Computed values

crystal; symmetry; case; functional; remark; result
Si0.5Ge0.5(100) slab with one Si-bound OH and one Ge-bound H per dimer, alternating between the two sides of the row; -; "F atom (in C4F6; bonded to C; F-C 1.31 Å; one of 3 alike) of reacted hexafluorobutadiene (inserted into a surface Ge-Si bond), coverage 0.82 × 10¹⁴ cm⁻²"; PBEsol ΔSCF on r2SCAN+rVV10 geometries; "not checked against measurements; one random arrangement of the alloy; other products may be lower; less sure, as electrons probably drifted into a level that the hole pulls down"; core-level F 1s binding-energy shift (relative to F bonded to C in gaseous C4F6, a mean over 6 such atoms) -1.42 eV
N vacancy with 2 H atoms added near the interface between Al2O3 and GaN(0001); -; Al2O3/GaN interface 2, nitrogen-polar (000-1) orientation of the GaN, 6.2 Å into the GaN; TASK; "one site in one model; the same calculation in HSE06 missed its lab check"; transition level above valence band of GaN (+1/-1) 2.82 eV
alpha-quartz silica; P3221; substitutional Mg on the Si site neighboring substitutional S on the O site, charge +1, spin 1/2, about C1 symmetry, nucleus: O with 1 Si at 1.57 Å and 1 Mg at 1.84 Å, 3.06 Å from the atom with the most spin; HSE06; this charge is never the stable one; "principal ¹⁷O hyperfine value (smallest in size) -2.77 MHz; principal ¹⁷O hyperfine value (middle in size) -2.91 MHz; principal ¹⁷O hyperfine value (largest in size) -7.14 MHz; core-polarization part of the isotropic ¹⁷O hyperfine coupling 0.92 MHz"
intergranular diffusion of Ti along the Σ9 (221)[1-10] symmetric tilt boundary in fcc Al; -; -; PBEsol; the same calculation in r2SCAN missed its lab check; "migration barrier of the pair of substitutional Ti and a vacancy on Al sites (along [1-10]) 1.22 eV; migration barrier of the pair of substitutional Ti and a vacancy on Al sites (along [11-4]) 1.22 eV; migration barrier of the Ti interstitial or interstitialcy (along [1-10]) 0.68 eV; migration barrier of the Ti interstitial or interstitialcy (along [11-4]) 1.00 eV"